P63mc GaN containing 1.2×10²¹ cm⁻³ of Ti_Ga substitutional defects (2.78% of Ga sites), q = 0 dopants in a periodic supercell, undoped-host r2SCAN lattice parameters, site symmetry C_s, scalar-relativistic by LAK on r2SCAN geometries (remark: not checked against measurements; another form is close in energy, and other methods may prefer it; dopant states pin the Fermi level, so the carrier count is an estimate) -> Ti character of the CBM 0.4 %, CBM exchange splitting ΔE_ex (minority − majority) 0.008 eV